With HSEsol, we obtain for MgCdAgInS4 [Cm, No. 8] (remark: doubtful: it includes the strain energy of another functional's geometry) an enthalpy of mixing ΔH_mix from the Cm end members Mg2AgInS4 and Cd2AgInS4 of -0.933 meV/atom.